First-principles data

## CdZnGa3As3S2 [Cm]
HSEsol results
computed band gap: 1.5 eV

## SrW2O7 [P21/c]
DFT-r2SCAN results
volume: 13 Å³/atom

## Sc3HfN4 [#194]
DFT-r2SCAN results
density: 6.72 g/cm³
energy above competing phases: 69 meV/atom
cohesive energy: 6.81 eV/atom
states at Fermi level: 0.15 per eV per atom

## LuRuSi3 [I4mm], spin-orbit: if heavy
Eliashberg theory (on r2SCAN's linear response, with PBEsol's spin-orbit correction) results
superconducting temperature by isotropic Eliashberg theory: 4.4 K
superconducting temperature by anisotropic Eliashberg theory in r2SCAN, with any correction for spin-orbit coupling: 4.8 K
electron-phonon coupling λ: 0.67
logarithmic mean energy of the phonons that couple in r2SCAN, with any correction for spin-orbit coupling: 17.8 meV
Sommerfeld coefficient γ in r2SCAN, with any correction for spin-orbit coupling: 7.08 mJ/(mol K²)
London penetration depth without defects in r2SCAN, with any correction for spin-orbit coupling: 57 nm

## HfZr2N4 [Fd-3m]
DFT-r2SCAN results
bulk modulus: 221 GPa

## SrCaCo2N2 [Pmmm]
DFT-HSE06 results
computed band gap: 0.8 eV

## Y3AsN4 [I-43m]
DFT-r2SCAN results
bulk modulus: 146 GPa

## CdScInO4 [#62]
TASK results
computed excess of the least direct gap over the band gap in TASK: 0.00 eV

## K2ZnTe2 [Ibam]
r2SCAN+rVV10 results
density: 3.81 g/cm³
energy above competing phases: -51 meV/atom
cohesive energy: 2.74 eV/atom

## Ra2HfO4 [#55]
DFT-HSE06 results
formation energy: -2.9 eV/atom

## Zr6N5 [C2/m], (101) surface
DFT-r2SCAN results
surface energy: 1.6 J/m2

## Cu6GeAs [#225]
anisotropic Eliashberg theory in r2SCAN results
superconducting temperature by anisotropic Eliashberg theory in r2SCAN: 0.3 K

## Cu24MgAl7S32 [#8]
DFT-r2SCAN results
volume: 18 Å³/atom

## Zr8N7 [Fm-3m]
DFT-r2SCAN results
bulk modulus: 237 GPa

## diantimony trioxide [#56], gap: HSE06, wavelength: 193, period: 100, width: 30, height: 150
an index that was given by hand results
remark: with an index that was given by hand
wire-grid extinction ratio at 193 nm: 49.7 dB
wire-grid transmittance at 193 nm: 28 %
film's refractive index n at 193 nm: 2.21
film's extinction coefficient k at 193 nm: 1.13

## Nb2C [P-3m1], spin-orbit: if heavy
DFT-r2SCAN results
resistivity at 300 K of a square wire 8 nm wide in r2SCAN, with any correction for spin-orbit coupling: 50.9 μΩ cm